| compound | symmetry | theory | cell volume per atom [A^3/atom] |
|---|---|---|---|
| tetragonal Mn5RuFe4 | P4/mmm | GGA-PBEsol | 11.1 |
| W2TaS2Se2Te2 | P3m1 | rev-vdW-DF2 | 21.9 |
| monoclinic Ag2SbInTe4 | C2 | HSE | 35.9 |
| tetragonal Lu2BiO2 | I4/mmm | SevenNet-0 (machine-learned potential) | 19.6 |